Computed values

formula; case; theory; remark; result
gas-phase reaction Al(NMe2)3 → Al(NMe2)2 + NMe2; -; a collision-limit estimate on PBE0-D3(BJ); not checked against measurements; "log10 of an upper bound on the high-pressure rate constant in s⁻¹ (200 °C) -19.6; log10 of an upper bound on the high-pressure rate constant in s⁻¹ (300 °C) -12.7; log10 of an upper bound on the high-pressure rate constant in s⁻¹ (400 °C) -7.8"
gas-phase reaction Mo(EtCp)(CO)2(NO) → Mo(EtCp)(CO)2 + NO; -; a collision-limit estimate on ωB97M(2)//PBE0-D3(BJ); "not checked against measurements; a ground state's spin is unsure"; "log10 of an upper bound on the high-pressure rate constant in s⁻¹ (200 °C) -20.5; log10 of an upper bound on the high-pressure rate constant in s⁻¹ (300 °C) -13.6; log10 of an upper bound on the high-pressure rate constant in s⁻¹ (400 °C) -8.8"
gas-phase reaction BiH → Bi + H; -; a collision-limit estimate on CCSD(T)//PBE0-D3(BJ); "not checked against measurements; spin-orbit coupling is treated only roughly"; "log10 of an upper bound on the high-pressure rate constant in s⁻¹ (200 °C) -7.6; log10 of an upper bound on the high-pressure rate constant in s⁻¹ (300 °C) -3.6; log10 of an upper bound on the high-pressure rate constant in s⁻¹ (400 °C) -0.8"
gas-phase reaction In(NMe2)2(OiPr) → In(NMe2)(OiPr) + NMe2; -; a collision-limit estimate on ωB97M-V//PBE0-D3(BJ); not checked against measurements; "log10 of an upper bound on the high-pressure rate constant in s⁻¹ (200 °C) -5.3; log10 of an upper bound on the high-pressure rate constant in s⁻¹ (300 °C) -0.9; log10 of an upper bound on the high-pressure rate constant in s⁻¹ (400 °C) 2.2"
gas-phase reaction SbH2(iBu) → SbH2 + iBu; -; a collision-limit estimate on ωB97M-V//PBE0-D3(BJ); not checked against measurements; "log10 of an upper bound on the high-pressure rate constant in s⁻¹ (200 °C) -6.1; log10 of an upper bound on the high-pressure rate constant in s⁻¹ (300 °C) -1.7; log10 of an upper bound on the high-pressure rate constant in s⁻¹ (400 °C) 1.3"
gas-phase reaction Si(SiH3)(NMe2)3 → Si(NMe2)3 + SiH3; -; a collision-limit estimate on CCSD(T)//PBE0-D3(BJ); not checked against measurements; "log10 of an upper bound on the high-pressure rate constant in s⁻¹ (200 °C) -16.8; log10 of an upper bound on the high-pressure rate constant in s⁻¹ (300 °C) -10.6; log10 of an upper bound on the high-pressure rate constant in s⁻¹ (400 °C) -6.3"
the gas-phase reaction [MoBr4]2 → 2 MoBr4; -; a collision-limit estimate on r²SCAN-D4//PBE0-D3(BJ); "not checked against measurements; a ground state's spin is unsure; at the collision or kT/h limit"; log10 of an upper bound on the high-pressure rate constant in s⁻¹ (200 °C) 13.0
gas-phase reaction GaMe2I → GaMe2 + I; -; a collision-limit estimate on PBE0-D3(BJ); not checked against measurements; "log10 of an upper bound on the high-pressure rate constant in s⁻¹ (200 °C) -19.8; log10 of an upper bound on the high-pressure rate constant in s⁻¹ (300 °C) -13.5; log10 of an upper bound on the high-pressure rate constant in s⁻¹ (400 °C) -9.0"
gas-phase reaction SnCpCl3 → SnCpCl2 + Cl; -; a collision-limit estimate on ωB97M(2)//PBE0-D3(BJ); not checked against measurements; "log10 of an upper bound on the high-pressure rate constant in s⁻¹ (200 °C) -22.0; log10 of an upper bound on the high-pressure rate constant in s⁻¹ (300 °C) -15.0; log10 of an upper bound on the high-pressure rate constant in s⁻¹ (400 °C) -10.2"
gas-phase reaction InH2I → InH2 + I; -; a collision-limit estimate on PBE0-D3(BJ); not checked against measurements; "log10 of an upper bound on the high-pressure rate constant in s⁻¹ (200 °C) -16.8; log10 of an upper bound on the high-pressure rate constant in s⁻¹ (300 °C) -11.1; log10 of an upper bound on the high-pressure rate constant in s⁻¹ (400 °C) -7.1"
gas-phase reaction ZnH(NH2) → Zn(NH2) + H; -; a collision-limit estimate on CCSD(T)//PBE0-D3(BJ); not checked against measurements; "log10 of an upper bound on the high-pressure rate constant in s⁻¹ (200 °C) -22.2; log10 of an upper bound on the high-pressure rate constant in s⁻¹ (300 °C) -15.4; log10 of an upper bound on the high-pressure rate constant in s⁻¹ (400 °C) -10.7"
gas-phase reaction [W(NH2)5]2 → 2 W(NH2)5; -; a collision-limit estimate on ωB97M-V//PBE0-D3(BJ); "not checked against measurements; spin-contaminated; a ground state's spin is unsure; at the collision or kT/h limit"; log10 of an upper bound on the high-pressure rate constant in s⁻¹ (200 °C) 13.0
the gas-phase reaction HfCl4(PMe3) → HfCl4 + PMe3; -; a collision-limit estimate on CCSD(T)//PBE0-D3(BJ); not checked against measurements; "log10 of an upper bound on the high-pressure rate constant in s⁻¹ (200 °C) 7.5; log10 of an upper bound on the high-pressure rate constant in s⁻¹ (300 °C) 9.3; log10 of an upper bound on the high-pressure rate constant in s⁻¹ (400 °C) 10.7"
gas-phase reaction SeMe(tBu) → SeMe + tBu; -; a collision-limit estimate on PBE0-D3(BJ); not checked against measurements; "log10 of an upper bound on the high-pressure rate constant in s⁻¹ (200 °C) -6.1; log10 of an upper bound on the high-pressure rate constant in s⁻¹ (300 °C) -1.6; log10 of an upper bound on the high-pressure rate constant in s⁻¹ (400 °C) 1.5"
gas-phase reaction Rh(thd)(CO)2 → Rh(thd)(CO) + CO; thd: 2,2,6,6-tetramethyl-3,5-heptanedionato; a collision-limit estimate on PBE0-D3(BJ); not checked against measurements; "log10 of an upper bound on the high-pressure rate constant in s⁻¹ (200 °C) -6.5; log10 of an upper bound on the high-pressure rate constant in s⁻¹ (300 °C) -2.2; log10 of an upper bound on the high-pressure rate constant in s⁻¹ (400 °C) 0.9"
gas-phase reaction MgCl(NEt2) → MgCl + NEt2; -; a collision-limit estimate on ωB97M(2)//PBE0-D3(BJ); not checked against measurements; "log10 of an upper bound on the high-pressure rate constant in s⁻¹ (200 °C) -13.3; log10 of an upper bound on the high-pressure rate constant in s⁻¹ (300 °C) -7.8; log10 of an upper bound on the high-pressure rate constant in s⁻¹ (400 °C) -3.9"